Computed values

ThWB2 (Pnma) by r²SCAN -> average volume per atom 14.2 Å^3/atom